First-principles data

[r²SCAN+rVV10] β-Si3N4(0001) with 6.0 NH2 and 6.0 NH per nm², band of the antisymmetric N-H stretch of weakly hydrogen-bonded NH2 bonded to Si (one mode per cell) at the reacting site after the step N-H* + Si(nPr)(OMe)3 → N-Si(nPr)(OMe)2* + MeOH, 1.5 nm² cell (remark: such values missed their lab check in r2SCAN+rVV10; the product may have lower forms; rough for a hydrogen-bonded group): 0→1 transition wavenumber (Morse oscillator estimate) = 3435 cm-1